Calculated properties

## w-CoO(0001) with a bridging OH density of 5.7 × 10¹⁴ cm⁻² (Co native oxide model), reaction O-H* + HfCl4 → O-HfCl3* + HCl, 1.40 nm² cell, gas at 10 Pa
transition-state theory on HSE06-D3(BJ)//r2SCAN+rVV10 results
remark: not checked against measurements; other bonds change too; with estimated vibrations
Ea,des of the gaseous product at 250 °C (Arrhenius): 0.33 eV
log10 k in s⁻¹ for the product desorption step at 250 °C: 12.7

## methylated amorphous SiO2 (a model of SiOCH), with 2.8 Si-CH3 and 1.4 OH per nm², reaction O-H* + CoCp2 → O-Co(C5H5)* + CpH (CoCp2 = bis(cyclopentadienyl)cobalt) at a full inhibitor layer of bis(dimethylamino)dimethylsilane (bound by SiMe2(NMe2)2 + H* → SiC4H12N* + C2H7N; 0.7 per nm²), 1.45 nm² cell, gas at 10 Pa
transition-state theory on HSE06-D3(BJ)//r2SCAN+rVV10 results
remark: not checked against measurements; its electronic state is in doubt; one patch of a glass that a learned potential made; the slab may have a lower form; with estimated vibrations
Ea,des of the gaseous product at 250 °C (Arrhenius): 0.87 eV
log10 k in s⁻¹ for the product desorption step at 250 °C: 10.8

## OH-terminated amorphous HfO2 (6.7 OH nm⁻²), reaction OH* + BuPO3H2 → O2P(OH)Bu* + H2O (BuPO3H2 = butylphosphonic acid), 1.19 nm² cell, gas at 10 Pa
transition-state theory on r2SCAN+rVV10 results
remark: not checked against measurements; one patch of a glass that a learned potential made; with estimated vibrations
Ea,des of the gaseous product at 250 °C (Arrhenius): 0.55 eV
log10 of the pre-exponential factor for product desorption in s⁻¹ at 250 °C: 17.0
log10 k in s⁻¹ for the product desorption step at 250 °C: 11.7

## bare Ru(0001), reaction [C4H10O3P]H* + Hf(NMe2)4 → [C4H10O3P]Hf(NMe2)3* + HNMe2 (Hf(NMe2)4 = tetrakis(dimethylamido)hafnium) at a full inhibitor layer of butylphosphonic acid (bound by BuPO3H2 → PC4H10O3* + ½ H2; 5.7 per nm²), less one molecule per cell,, 1.57 nm² cell, gas at 10 Pa
transition-state theory on rev-vdW-DF2//r2SCAN+rVV10 results
remark: not checked against measurements; a chelated product may be lower; a product has no bond to the surface, and might desorb; the reference layer relaxed to a lower form; the separated products may be too high; with estimated vibrations
Ea,des of the gaseous product at 250 °C (Arrhenius): 0.80 eV
log10 k in s⁻¹ for the product desorption step at 250 °C: 10.4

## OH-terminated amorphous Al2O3 (7.2 OH nm⁻²), reaction OH* + CF3C2H4SH → C3H4F3S* + H2O, 1.11 nm² cell, gas at 10 Pa
transition-state theory on ωB97M-V//r2SCAN+rVV10 results
remark: not checked against measurements; one patch of a glass that a learned potential made; the slab has a lower form
Ea,des of the gaseous product at 250 °C (Arrhenius): 0.80 eV
log10 k in s⁻¹ for the product desorption step at 250 °C: 7.8

## Si(110), with one H on each top Si atom, reaction Si-H* + Si2H6 → Si-SiH3* + SiH4, 1.25 nm² cell, gas at 10 Pa
transition-state theory on rev-vdW-DF2//r2SCAN+rVV10 results
remark: not checked against measurements
Ea,des of the gaseous product at 250 °C (Arrhenius): 0.06 eV
log10 k in s⁻¹ for the product desorption step at 250 °C: 12.7

## amorphous Si3N4 surface with 4.3 NH2 nm⁻² and 4.3 NH nm⁻², reaction [C4H11N]* + MoO2Cl2 → [C4H11N]·MoO2Cl2 at a full inhibitor layer of butylamine (bound by BuNH2 → C4H11N*; 1.7 per nm²), 1.16 nm² cell, gas at 10 Pa
transition-state theory on rev-vdW-DF2//r2SCAN+rVV10 results
remark: not checked against measurements; its edge-sharing tetrahedra may be unusually reactive; one patch of a glass that a learned potential made; the slab has a lower form; with estimated vibrations
Ea,des of the gaseous product at 400 °C (Arrhenius): 0.97 eV
log10 k in s⁻¹ for the product desorption step at 400 °C: 11.4

## OH-terminated amorphous TiO2 (4.1 OH nm⁻²), reaction C4H9S* + H* → BuSH at a full inhibitor layer of butanethiol (bound by BuSH + OH* → C4H9S* + H2O; 2.7 per nm²), 1.46 nm² cell
transition-state theory on ωB97M-V//r2SCAN+rVV10 results
remark: r2SCAN+rVV10 missed its lab check on layers' densities and losses; one patch of a glass that a learned potential made; the reference surface relaxed to a lower form
Ea,des of the gaseous product at 250 °C (Arrhenius): 0.92 eV
log10 k in s⁻¹ for the product desorption step at 250 °C: 8.7

## Cu2O(100) model of the Cu native oxide, with 5.6 bridging OH sites per nm², reaction C6H6N* + H* → aniline at a full inhibitor layer of aniline (bound by aniline + OH* → C6H6N* + H2O; 4.2 per nm²), 1.43 nm² cell
transition-state theory on rev-vdW-DF2//r2SCAN+rVV10 results
remark: r2SCAN+rVV10 missed its lab check on layers' densities and losses
Ea,des of the gaseous product at 250 °C (Arrhenius): 1.53 eV
log10 k in s⁻¹ for the product desorption step at 250 °C: 3.7

## a-WO3 with 4.1 OH/nm² (W native oxide model), reaction O-H* + Hf(OiPr)4 → O-Hf(OiPr)3* + iPrOH (Hf(OiPr)4 = tetraisopropoxohafnium), 1.46 nm² cell, gas at 10 Pa
transition-state theory on optB88-vdW//r2SCAN+rVV10 results
remark: not checked against measurements; an upper limit; one patch of a glass that a learned potential made; other bonds change too
Ea,des of the gaseous product at 250 °C (Arrhenius): 1.17 eV
log10 k in s⁻¹ for the product desorption step at 250 °C: 7.2

## Si0.5Ge0.5(100)-(2×1) with the dangling bond of each dimer atom saturated by one H, reaction Ge-H* + Hf(NMe2)4 → Ge-Hf(NMe2)3* + HNMe2 (Hf(NMe2)4 = tetrakis(dimethylamido)hafnium), 1.22 nm² cell, gas at 10 Pa
transition-state theory on rev-vdW-DF2//r2SCAN+rVV10 results
remark: not checked against measurements; one random arrangement of the alloy
Ea,des of the gaseous product at 250 °C (Arrhenius): 0.53 eV
log10 k in s⁻¹ for the product desorption step at 250 °C: 13.0

## OH-terminated amorphous Ta2O5 (4.7 OH nm⁻²), reaction O-H* + SiMe2(NMe2)2 → O-SiMe2(NMe2)* + HNMe2 (SiMe2(NMe2)2 = bis(dimethylamino)dimethylsilane), 1.27 nm² cell, gas at 10 Pa
transition-state theory on r2SCAN+rVV10 results
remark: not checked against measurements; one patch of a glass that a learned potential made; the slab has a lower form; with estimated vibrations
Ea,des of the gaseous product at 250 °C (Arrhenius): 0.57 eV
log10 of the pre-exponential factor for product desorption in s⁻¹ at 250 °C: 15.1
log10 k in s⁻¹ for the product desorption step at 250 °C: 9.6

## bare TiN(100), reaction [C6H6N]* + Ru(PhEt)(Et-chd) → [C6H6N]Ru(PhEt)* + Et-chd (Ru(PhEt)(Et-chd) = (1-ethyl-1,4-cyclohexadiene)(ethylbenzene)ruthenium) at a full inhibitor layer of aniline (bound by aniline → C6H6N* + ½ H2; 4.5 per nm²), less one molecule per cell,, 1.78 nm² cell, gas at 10 Pa
transition-state theory on r2SCAN+rVV10 results
remark: not checked against measurements; with estimated vibrations
Ea,des of the gaseous product at 250 °C (Arrhenius): 0.57 eV
log10 of the pre-exponential factor for product desorption in s⁻¹ at 250 °C: 14.5
log10 k in s⁻¹ for the product desorption step at 250 °C: 9.0

## OH-terminated a-MoO3 (4.1 OH/nm²) as a model for molybdenum native oxide, reaction OH* + H2 → H* + H2O, 1.46 nm² cell, gas at 10 Pa
transition-state theory on r2SCAN+rVV10 results
remark: not checked against measurements; one patch of a glass that a learned potential made; other bonds change too
Ea,des of the gaseous product at 250 °C (Arrhenius): 0.79 eV
log10 of the pre-exponential factor for product desorption in s⁻¹ at 250 °C: 16.9
log10 k in s⁻¹ for the product desorption step at 250 °C: 9.3